## decomposition of CH$_{3}$CH$_{2}$CH$_{3}$* into CH$_{3}$CH$_{2}$CH$_{2}$* and H* over the Mo/Si-terminated (110) facet of MoSi$_{2}$ in its tetragonal phase
harmonic transition-state theory on RPBE//rev-vdW-DF2 results
log10 of the backward rate constant in s⁻¹ (300 °C, per site at unit coverages): 8.5
log10 of the reaction probability per collision from the gas (300 °C): -14.5

## CH$_{2}$N* dissociation to HCN* and H* on C54-phase TiSi$_{2}$(131) with mixed Si/Ti termination (indexed with a < b < c)
harmonic transition-state theory on RPBE//rev-vdW-DF2 results
remark: the surface itself rearranges
log10 of the backward rate constant in s⁻¹ (300 °C, per site at unit coverages): 9.2

## the reaction H2O* + I* → HI* + OH* on Al-terminated Al3Ta(110)
harmonic transition-state theory on optB88-vdW//rev-vdW-DF2 results
remark: the same calculation in rev-vdW-DF2 missed its lab check on barriers
log10 of the backward rate constant in s⁻¹ (300 °C, per site at unit coverages): 11.5

## *Si$_{2}$H$_{6}$ → *SiH$_{3}$SiH$_{2}$ + *H on Mo(110) predosed with chlorine to 8.9 atoms nm⁻², supercell area of 1.12 nm²
harmonic transition-state theory on optB88-vdW//rev-vdW-DF2 results
remark: the same calculation in rev-vdW-DF2 missed its lab check on clean surfaces' barriers; the layer rearranges into a higher form than its reference, and a lower one may exist; an adsorbed state may be short-lived; the barrier may be far too high, as the top wasn't joined to the reactant; getting through the layer probably has a higher barrier; no saddle, as the path falls straight to the products
log10 of the backward rate constant in s⁻¹ (300 °C, per site at unit coverages): 7.2